amorphous In-Zn oxide (In:Zn = 2:1), In atom (neighbours O at 2.09, 2.12, 2.14 and 2.19 Å; H at 2.35 Å; nearest metal Zn at 3.11 Å; 2.16 Å from the defect) at an O vacancy holding one H (charge 0; as H on metal; the missing O was bonded to 2 In and 1 Zn; nearest metals In at 2.1 Å, In at 2.2 Å, Zn at 2.8 Å, In at 3.5 Å and Zn at 3.7 Å); r²SCAN (remark: a learned potential made the glass; it may ionize in a larger cell; this form is never the stable one in HSE06); atomic s spin population ρs in the PAW sphere: 0.006 electrons; p-orbital spin population in the atom's PAW sphere: 0.003 electrons; d-projected spin population within the atomic PAW sphere: 0.002 electrons